First-principles data

crystal  system  method  remark  result
an adlayer of CH3O on Cu(111)  0.9 nm² cell  rev-vdW-DF2  -  mean formation energy per adsorbate (1.1 per nm², against CH4(g), H2O(g) and H2(g)) 0.90 eV; mean formation energy per adsorbate (3.3 per nm², against CH4(g), H2O(g) and H2(g)) 0.94 eV; mean formation energy per adsorbate (4.4 per nm², against CH4(g), H2O(g) and H2(g)) 0.96 eV; mean formation energy per adsorbate (5.5 per nm², against CH4(g), H2O(g) and H2(g)) 0.99 eV; mean formation energy per adsorbate (6.7 per nm², against CH4(g), H2O(g) and H2(g)) 1.02 eV; mean formation energy per adsorbate (7.8 per nm², against CH4(g), H2O(g) and H2(g)) 1.06 eV
Al/Ru(10-15) adlayer system with atomic Al  1.35 nm² cell  RPBE//rev-vdW-DF2  not checked against measurements; lies above a mixture of thinner and denser layers in rev-vdW-DF2  mean formation energy per adsorbate (8.9 per nm², against Al(s)) -1.43 eV
an adlayer of OH on Al/Ni-terminated NiAl(110)  0.94 nm² cell  RPBE//rev-vdW-DF2  not checked against measurements  mean formation energy per adsorbate (1.1 per nm², against H2O(g) and H2(g)) -0.25 eV
an adlayer of N(CH3)2 on Al/Rh-terminated RhAl(110)  1.01 nm² cell  optB88-vdW//rev-vdW-DF2  not checked against measurements; the surface itself rearranges; a forced packing, past saturation  mean formation energy per adsorbate (6.9 per nm², against CH4(g), NH3(g) and H2(g)) 2.46 eV